1. amorphous InGaZnO4 (cooled at 270 K/ps), O atom (bonded to 1 In, 1 Ga and 2 Zn; 2.77 Å from the defect) at an O vacancy (charge 0; the missing O was bonded to 1 In and 2 Zn; nearest metals Zn at 1.4 Å, In at 1.7 Å, Zn at 1.8 Å, In at 3.2 Å and Zn at 3.5 Å): DFT (r2SCAN) (remark: not checked against measurements; a learned potential made the glass; the structure isn't a minimum in HSE06; with the core hole its sign may differ) initial-state contribution to the O 1s binding energy shift from the average over O atoms in the defect-free film 0.46 eV, change in the atom's initial-state O 1s binding energy on introducing the defect 0.11 eV